Simulation summary

With DFT-LDA, we obtain for a 2D sheet of NbS2 (bilayer, 0° twist, S at the hollow site) a work function of 6.18 eV. With DFT-LDA, we obtain for a 2D sheet of TaS2 (180°-twisted bilayer, S-on-Ta stacking) a work function of 6.10 eV.